tetragonal Mn<sub>6</sub>NiPt in #123 / r²SCAN / log moment slope with log volume: 0.62 / hydrostatic bulk modulus: 118 GPa
MnRhSe4 in P2/m / r²SCAN+rVV10 / log moment slope with log volume: 0.53 / hydrostatic bulk modulus: 50.3 GPa